Calculated properties

Task: estimate the r2SCAN+rVV10 result for wurtzite-structure ZnO containing 8.33 at.% lithium and 8.33 at.% gallium relative to total cations (zero external stress, random alloy modelled by one Zn40Li4Ga4O48 SQS) (remark: not checked against measurements).
Answer: ε11^S (static, ⊥ c) 8.79 and static relative permittivity εr along c at constant strain 9.79

Q: What does hybrid DFT (HSE06) give for wurtzite Al0.67Sc0.33N with In on 16.7% of the cation sites (stress-free, one quasi-random Al24Sc16In8N48 cell)?
A: The ε11^S (static, ⊥ c) is 9.69 and the static relative permittivity εr along c at constant strain is 12.86.

Task: estimate the hybrid DFT (HSE06) result for Be,O-codoped wurtzite Al0.67Sc0.33N with 8.33% of the cation sites occupied by Be and 8.33% of the anion sites by O (zero external stress, random alloy modelled by one Al28Sc16Be4N44O4 SQS).
Answer: ε11^S (static, ⊥ c) 9.15 and static relative permittivity εr along c at constant strain 14.05

Q: What does DFT (PBEsol) give for wurtzite-structure AlN containing 12.5 at.% beryllium and 12.5 at.% hafnium relative to total cations (zero external stress, random alloy modelled by one Al36Be6Hf6N48 SQS) (remark: linear only in small fields)?
A: The ε11^S (static, ⊥ c) is 9.83 and the static relative permittivity εr along c at constant strain is 14.77.